Task: estimate the HSE06 on r²SCAN geometries result for an O atom (bonded to 1 In, 1 Ga and 1 Zn; 2.74 Å from the defect) (the higher in coupling of 2 such) at an O vacancy (charge +2; the missing O was bonded to 1 In and 2 Ga; nearest metals In at 2.0 Å, Ga at 2.6 Å, Ga at 2.7 Å, Zn at 3.1 Å and Zn at 3.3 Å) in amorphous oxide with a metal composition of In:Ga:Zn = 2:1:1 (remark: such values missed their lab check; a learned potential made the glass).
Answer: nuclear quadrupole coupling constant C_Q of ¹⁷O 5.76 MHz

Task: estimate the r²SCAN ΔSCF on r²SCAN+rVV10 geometries result for an N atom (bonded to N and 5 Ti of the surface) of adsorbed atomic N on pristine TiN (100) facet (coverage = 0.86/nm2) (remark: not checked against measurements; a bond of the surface opens).
Answer: XPS chemical shift of N 1s vs. N bonded to 3 H in NH3(g) (adsorbate-free surface work function added) -4.46 eV, initial-state component of the N 1s XPS chemical shift with respect to N coordinated by 3 H in gaseous NH3, after addition of the adsorbate-free substrate's work function 0.81 eV and screening contribution ΔE_scr to the N 1s XPS shift from N with 3 H nearest neighbours in NH3 vapour, after adding the surface's pre-adsorption work function -5.27 eV

Task: estimate the r²SCAN-D4//ωB97X-D3(BJ) result for the gas-phase dissociative electron attachment e⁻ + SiMe2(NCO) → SiMe(NCO) + CH3⁻ (remark: not checked against measurements).
Answer: thermodynamic energy threshold E_thr at 0 K 2.65 eV

Task: estimate the transition-state theory on r²SCAN+rVV10 (no better than guessing on published processes) result for the initial uptake of tricarbonyl(1,3-cyclohexadiene)ruthenium after the inhibitor (dimethylamino)trimethylsilane (100 Pa; a layer with a one-molecule gap in each cell wherever it stays) on bare Ru(0001) versus amorphous SiO2 with 4.1 OH per nm² (precursor at 10 Pa) (remark: this method missed its lab check on sticking probabilities; first steps on ideal surfaces, not a film's selectivity; one patch of a glass that a learned potential made; the limits are for a further step that takes 1 s or no time; the slab has a lower form; this approach missed its lab check on selectivity; uptake on Ru(0001) may be too high; uptake on SiO2 is rough).
Answer: lower bound on the uptake rate on Ru(0001) relative to that on SiO2 at 150 °C, as log10 17.5, lower bound on the uptake rate on Ru(0001) relative to that on SiO2 at 250 °C, as log10 15.0, upper bound for the uptake rate on Ru(0001) relative to that on SiO2, as log10, at 150 °C 20.1 and upper bound for the uptake rate on Ru(0001) relative to that on SiO2, as log10, at 250 °C 19.6

Task: estimate the r²SCAN+rVV10 result for the etch step *AlCl + *OH + HF(g) + HF(g) → *AlCl-F + HF(g) + H2O(g) (HF turning OH into H2O, with a second HF as the proton's relay) on surface-chlorinated α-Al2O3(0001) with terminal Cl and bridging OH coverages of 5.1 and 5.1 nm⁻², respectively (simulation cell of 1.37 nm²) (remark: not checked against measurements).
Answer: combined adsorption energy E_ads of both molecules in the pre-reaction complex (negative if favourable) -1.02 eV and energy of reaction for infinitely separated reactants and products -0.11 eV

Task: estimate the a collision-limit estimate on CCSD(T)//PBE0-D3(BJ) result for the gas-phase reaction YI2 → YI + I (remark: not checked against measurements).
Answer: log10(k∞,max/s⁻¹) at 200 °C -21.9, log10(k∞,max/s⁻¹) at 300 °C -15.5 and log10(k∞,max/s⁻¹) at 400 °C -10.9

Task: estimate the CCSD(T)//ωB97X-D3(BJ) result for the gas-phase dissociative electron attachment e⁻ + NEtMe2 → CH3N(CH2)CH2CH3 + H⁻ (parent molecule: ethyldimethylamine) (remark: not checked against measurements).
Answer: thermodynamic energy threshold E_thr at 0 K 3.20 eV

Task: estimate the DFT (r2SCAN) result for Ti at the Σ5 (310)[001] symmetric tilt grain boundary in fcc Cu (one solute atom per 0.81 nm²) (remark: only its sign was checked against measurements).
Answer: Rice-Wang strengthening energy per solute atom (positive = strengthening, negative = embrittling), solute in its most stable site on either fracture surface 0.62 eV and solute-induced change in work of separation, with the solute at its most stable site on either fracture surface 0.12 J/m^2